DFT results

With r2SCAN+U, we obtain for InMn2SbO6 (R3, rhombohedral) (elements: metals) an energy cost of the most favourable interchange of two atoms of different species of 0.01 eV.
With r2SCAN, we obtain for Y5Se6S2 (P4332, cubic) a theoretical density of 4.29 g cm⁻³, an energy relative to the most stable decomposition products of 107 meV per atom, a cohesive energy Ec of 5.27 eV per atom and a total density of states (TDOS) at EF of 0.54 per eV per atom.
Calculations on the (-111) Na22Sb7S31 surface (P1, triclinic) with r2SCAN yield a surface energy σ of 0.2 J/m².
Calculations on La2NS (R-3m, rhombohedral) with r2SCAN yield a volume per atom of 22 Å³/atom.